DFT results

Al1 Tc1 Ti2 in P4/mmm, (103)-oriented surface
functional: r2SCAN
surface formation energy: 2.40 J/m2

F2 Ge1 in P212121, (011)-oriented surface
functional: r²SCAN+rVV10
surface formation energy: 0.22 J/m2

Ir2 Nd2 O7 in R-3
functional: r2SCAN
remark: 4f moments left out
magnetic moment per atom: 0.00 μB per atom

Ge2 K2 O7 Si1 in P21
functional: HSE06
theoretical minimum direct energy gap: 5.16 eV